Computed values

Crystal, Functional, n-type SBH [eV]
Sb(0001)/MgO(110), r2SCAN+rVV10 with HSE06 band edges, 4.00